DFT results

orthorhombic NiCuAl2 in Imm2 by PBEsol -> volume 12.6 Å³ per atom